| Crystal | System | Theory | Remark | Result |
|---|---|---|---|---|
| the aqueous cleavage of the Si-O bond of Si(OSiH3)(OH)F-OSiH3 (a cluster model of SiO2) by F⁻ with NH4⁺ | 3 further explicit waters, etchant at 1 mol/L, its parts already together, associative path | r2SCAN-D4/SMD//B3LYP-D4 | this method missed its lab check | reactant-complex free energy at 25 °C, referenced to the free reactants 10.3 kJ mol⁻¹; ΔG for forming the first intermediate, an adduct, from the separate reactants at 25 °C 0.4 kJ mol⁻¹; Gibbs free energy of the second intermediate (adduct) relative to the separated reactants at 25 °C 60.0 kJ mol⁻¹; G_rel of the 3rd TS (Si-O bond-breaking step, T = 25 °C, zero at isolated reactants) 62.3 kJ mol⁻¹; relative free energy of the product complex (PC) at 25 °C, with the sum of the isolated reactants set to zero 9.6 kJ mol⁻¹ |
| aqueous cleavage of the Si-C bond of Si(OH)F2-CH2SiH3 (a cluster model of SiC or SiCO) by HF with H3O⁺ | associative reaction path, 1 M etchant as a preformed complex, 3 added explicit waters | r2SCAN-D4/SMD//B3LYP-D4 | this method missed its lab check | reactant-complex free energy at 25 °C, referenced to the free reactants 21.8 kJ mol⁻¹; Gibbs free energy difference ΔG at 25 °C of transition state 1 (Si-F formation accompanied by H transfer) with respect to the sum of the isolated reactants 47.7 kJ mol⁻¹; ΔG_IM relative to the sum of the isolated reactants (adduct intermediate, T = 25 °C) 34.2 kJ mol⁻¹; Gibbs energy of the second transition state relative to the separated reactants, Si–O forms, Si–C breaks and H transfer, 25 °C 135.0 kJ mol⁻¹; relative free energy of the product complex (PC) at 25 °C, with the sum of the isolated reactants set to zero -59.4 kJ mol⁻¹ |
| Si–O bond scission in Si(CH3)3-OH, a molecular model of low-k organosilicate glass, via acidic hydrolysis with H3O⁺ in water | 3 extra explicit H2O, [etchant] = 1 M, direct route, no adduct | PBE0-D3(BJ)/SMD//B3LYP-D4 | this method missed its lab check; probably too high, as the hydronium must stay beside the bond | reactant-complex free energy at 25 °C, referenced to the free reactants 24.7 kJ mol⁻¹; Gibbs energy of the transition state relative to the separated reactants (Si-O forms and Si-O breaks, 25 °C) 73.1 kJ/mol |
| oxidation of the silicon–hydrogen bond of Si(OH)3-H with H2SO5 in aqueous medium | 3 more explicit waters, c(etchant) = 1 mol/L, etchant preassembled, oxidation in multiple steps | ωB97M-V/SMD//B3LYP-D4 | this method missed its lab check | reactant-complex free energy at 25 °C, referenced to the free reactants 15.7 kJ mol⁻¹; first transition-state Gibbs energy referenced to infinitely separated reactants (silicon–oxygen bond formation and 2 hydrogen transfers, 25 °C) 52.9 kJ mol⁻¹; ΔG_IM relative to the sum of the isolated reactants (adduct intermediate, T = 25 °C) 49.0 kJ mol⁻¹; Gibbs energy of the second transition state relative to the separated reactants, H–O forms, Si–H breaks, O–O breaks and 2 H transfers, 25 °C 100.1 kJ mol⁻¹; relative free energy of the product complex (PC) at 25 °C, with the sum of the isolated reactants set to zero -443.2 kJ mol⁻¹ |
| aqueous cleavage of the Si-O bond of Si(OH)3-OH by OH⁻ with N(CH3)4⁺ | associative reaction path, 1 M etchant as a preformed complex, 3 added explicit waters | ωB97M-V/SMD//B3LYP-D4 | this method missed its lab check | reactant-complex free energy at 25 °C, referenced to the free reactants -17.4 kJ mol⁻¹; Gibbs free energy of the first transition state (Si-O bond formation) relative to the separated reactants at 25 °C 30.1 kJ mol⁻¹; ΔG_IM relative to the sum of the isolated reactants (adduct intermediate, T = 25 °C) 3.3 kJ mol⁻¹; free energy of the second transition state (Si–O bond breaking) relative to the isolated reactants at 25 °C 32.2 kJ mol⁻¹; relative free energy of the product complex (PC) at 25 °C, with the sum of the isolated reactants set to zero -19.0 kJ mol⁻¹ |
| aqueous Si-N bond rupture in the Si(OSiH3)3-NHSiH3 cluster model of Si oxynitride with H3PO4 and H3O⁺ as co-reactants | associative reaction path, 1 M etchant as a preformed complex, 3 added explicit waters | r2SCAN-D4/SMD//B3LYP-D4 | this method missed its lab check | reactant-complex free energy at 25 °C, referenced to the free reactants 36.6 kJ mol⁻¹; Gibbs free energy of the first transition state (Si-O bond formation) relative to the separated reactants at 25 °C 46.3 kJ mol⁻¹; ΔG_IM relative to the sum of the isolated reactants (adduct intermediate, T = 25 °C) 15.2 kJ mol⁻¹; free energy of the second transition state (Si–N bond breaking) relative to the isolated reactants at 25 °C 26.7 kJ mol⁻¹; relative free energy of the product complex (PC) at 25 °C, with the sum of the isolated reactants set to zero -36.0 kJ mol⁻¹ |
| the aqueous cleavage of the Sn-O bond of Sn(OH)3-OSn(OH)2CH3 (a cluster model of a tin-oxo resist) by F⁻ | 3 further explicit waters, etchant at 1 mol/L, a path on which the metal first binds the new group | r2SCAN-D4/SMD//B3LYP-D4 | this method missed its lab check; includes the metal's uptake of water; the metal may hold too few waters; forms with a further bridge, which can be much lower, were left out | reactant-complex free energy at 25 °C, referenced to the free reactants -62.0 kJ mol⁻¹; free energy of the second transition state (Sn–O bond breaking) relative to the isolated reactants at 25 °C -37.8 kJ mol⁻¹; relative free energy of the product complex (PC) at 25 °C, with the sum of the isolated reactants set to zero -56.8 kJ mol⁻¹ |
| aqueous cleavage of the Si-O bond of Si(OH)3-OH by water (helped by acetic acid) | 3 extra explicit H2O, [etchant] = 1 M, associative pathway | PBE0-D3(BJ)/SMD//B3LYP-D4 | this method missed its lab check | reactant-complex free energy at 25 °C, referenced to the free reactants 7.8 kJ mol⁻¹; first transition-state Gibbs energy referenced to infinitely separated reactants (silicon–oxygen bond formation and 2 hydrogen transfers, 25 °C) 64.8 kJ mol⁻¹; ΔG_IM relative to the sum of the isolated reactants (adduct intermediate, T = 25 °C) 53.1 kJ mol⁻¹; free energy of the second transition state (Si–O bond breaking) relative to the isolated reactants at 25 °C 56.2 kJ mol⁻¹; relative free energy of the product complex (PC) at 25 °C, with the sum of the isolated reactants set to zero 10.9 kJ mol⁻¹ |
| aqueous Si-O scission with OH⁻ as the etching species (Si(OSiH3)F2-OSiH3 cluster for SiO2) | etchant at 1 mol/L, no additional explicit waters, associative path | DLPNO-CCSD(T)/CBS//B3LYP-D4 plus ωB97M-V/SMD solvation | this method missed its lab check; with so few waters the separated reactants lie too high, so the etchant seems too reactive | reactant-complex free energy at 25 °C, referenced to the free reactants 20.1 kJ mol⁻¹; Gibbs free energy of the first transition state (Si-O bond formation) relative to the separated reactants at 25 °C 42.8 kJ mol⁻¹; ΔG_IM relative to the sum of the isolated reactants (adduct intermediate, T = 25 °C) -101.5 kJ mol⁻¹; free energy of the second transition state (Si–O bond breaking and hydrogen transfer) with respect to the isolated reactants at 25 °C -31.6 kJ mol⁻¹; relative free energy of the product complex (PC) at 25 °C, with the sum of the isolated reactants set to zero -68.6 kJ mol⁻¹ |
| SiON wet-etch step in which H2PO4⁻ cleaves the Si-O bond of the model cluster Si(NH2)(OH)2-OSiH3 in water | 3 extra explicit H2O, [etchant] = 1 M, associative pathway | PBE0-D3(BJ)/SMD//B3LYP-D4 | this method missed its lab check | reactant-complex free energy at 25 °C, referenced to the free reactants 2.4 kJ mol⁻¹; Gibbs free energy difference ΔG at 25 °C of transition state 1 (Si-O formation accompanied by H transfer) with respect to the sum of the isolated reactants 23.7 kJ mol⁻¹; ΔG_IM relative to the sum of the isolated reactants (adduct intermediate, T = 25 °C) -36.7 kJ mol⁻¹; free energy of the second transition state (Si–O bond breaking and hydrogen transfer) with respect to the isolated reactants at 25 °C 35.8 kJ mol⁻¹; relative free energy of the product complex (PC) at 25 °C, with the sum of the isolated reactants set to zero 17.9 kJ mol⁻¹ |
| aqueous-phase reaction of HF with Si(OH)3-SiH(SiH3)2 (Si cluster model) that breaks the Si-Si bond | 3 extra explicit H2O, [etchant] = 1 M, associative pathway | ωB97M-V/C-PCM//B3LYP-D4 | this method missed its lab check | reactant-complex free energy at 25 °C, referenced to the free reactants 24.5 kJ mol⁻¹; Gibbs free energy of the first transition state (Si-F bond formation) relative to the separated reactants at 25 °C 61.6 kJ mol⁻¹; ΔG for forming the first intermediate, an adduct, from the separate reactants at 25 °C 39.0 kJ mol⁻¹; ΔG(TS2, Si–Si cleavage) vs. separated reactants at 25 °C 72.1 kJ mol⁻¹; Gibbs free energy of the second intermediate (bond cleaved, new group on the central atom) relative to the separated reactants at 25 °C 50.2 kJ mol⁻¹; relative free energy of the product complex (PC) at 25 °C, with the sum of the isolated reactants set to zero -102.6 kJ mol⁻¹ |
| NH3-assisted Ge-Si hydrolysis step in aqueous etching of SiGe (modeled by the GeH(SiH3)(OH)-SiH3 cluster) | 3 extra explicit H2O, [etchant] = 1 M, associative pathway | r2SCAN-D4/SMD//B3LYP-D4 | this method missed its lab check | reactant-complex free energy at 25 °C, referenced to the free reactants 16.3 kJ mol⁻¹; ΔG for forming the first intermediate, an adduct, from the separate reactants at 25 °C 47.4 kJ mol⁻¹; free energy of the second transition state (Ge–Si bond breaking) relative to the isolated reactants at 25 °C 119.2 kJ mol⁻¹; Gibbs free energy of the second intermediate (bond cleaved, new group on the central atom) relative to the separated reactants at 25 °C 106.5 kJ mol⁻¹; ΔG(separated reactants → H-transfer TS3) at 25 °C 103.0 kJ mol⁻¹; relative free energy of the product complex (PC) at 25 °C, with the sum of the isolated reactants set to zero 3.9 kJ mol⁻¹ |
| Si-N cleavage reaction in the SiN_x wet etch by aqueous HF (model cluster Si(OH)3-NH2) | 4 extra explicit H2O, [etchant] = 1 M, associative pathway | LC-ωPBE-D3(BJ)/SMD//B3LYP-D4 | this method missed its lab check | reactant-complex free energy at 25 °C, referenced to the free reactants 0.4 kJ mol⁻¹; Gibbs free energy of the first transition state (Si-F bond formation) relative to the separated reactants at 25 °C 14.3 kJ mol⁻¹; ΔG_IM relative to the sum of the isolated reactants (adduct intermediate, T = 25 °C) -37.6 kJ mol⁻¹; free energy of the second transition state (Si–N bond breaking) relative to the isolated reactants at 25 °C -14.8 kJ mol⁻¹; relative free energy of the product complex (PC) at 25 °C, with the sum of the isolated reactants set to zero -39.1 kJ mol⁻¹ |
| the aqueous cleavage of the Si-C bond of SiH-CH2 at a corner of the cage Si4(CH2)6, whose other corners bear H (a cluster model of SiC) by acid hydrolysis with H3O⁺ | 3 further explicit waters, etchant at 1 mol/L, dissociative path | r2SCAN-D4/SMD//B3LYP-D4 | this method missed its lab check; probably too high, as the hydronium must stay beside the bond | reactant-complex free energy at 25 °C, referenced to the free reactants 34.6 kJ mol⁻¹; Gibbs energy of the first transition state relative to the separated reactants, 3 H transfers, 25 °C 157.6 kJ mol⁻¹; ΔG for forming the first intermediate from the separated reactants at 25 °C, prior to bond cleavage 155.6 kJ mol⁻¹; second-intermediate free energy ΔG measured from the separate reactants at 25 °C (bond ruptured, nothing bound in its place) 171.6 kJ mol⁻¹; relative free energy of the product complex (PC) at 25 °C, with the sum of the isolated reactants set to zero -33.5 kJ mol⁻¹ |
| aqueous Al-N scission with the HF/H3O⁺ pair as the etchant (Al(NH2)2(NH3)-NHAl(NH2)2(NH3) cluster for AlN) | via initial addition of the incoming ligand to the metal, 1 M etchant as a preformed complex, 3 added explicit waters | ωB97M-V/C-PCM//B3LYP-D4 | this method missed its lab check; includes the metal's uptake of water; the metal may hold too few waters; forms with a further bridge, which can be much lower, were left out | reactant-complex free energy at 25 °C, referenced to the free reactants -421.2 kJ mol⁻¹; Gibbs free energy of the first transition state (Al-F bond formation) relative to the separated reactants at 25 °C -375.7 kJ mol⁻¹; Gibbs free energy of the intermediate (bond intact, new non-water ligand on the metal) relative to the separated reactants at 25 °C -456.1 kJ mol⁻¹; free energy of the second transition state (Al–N bond breaking) relative to the isolated reactants at 25 °C -382.0 kJ mol⁻¹; relative free energy of the product complex (PC) at 25 °C, with the sum of the isolated reactants set to zero -475.5 kJ mol⁻¹ |
| Si-N cleavage reaction in the SiN_x wet etch by aqueous HF (model cluster Si(NH2)3-NH2) | 4 extra explicit H2O, [etchant] = 1 M, associative pathway | LC-ωPBE-D3(BJ)/SMD//B3LYP-D4 | this method missed its lab check | reactant-complex free energy at 25 °C, referenced to the free reactants -8.1 kJ mol⁻¹; Gibbs free energy of the first transition state (Si-F bond formation) relative to the separated reactants at 25 °C 13.6 kJ mol⁻¹; ΔG_IM relative to the sum of the isolated reactants (adduct intermediate, T = 25 °C) -48.3 kJ mol⁻¹; free energy of the second transition state (Si–N bond breaking) relative to the isolated reactants at 25 °C -24.7 kJ mol⁻¹; relative free energy of the product complex (PC) at 25 °C, with the sum of the isolated reactants set to zero -96.7 kJ mol⁻¹ |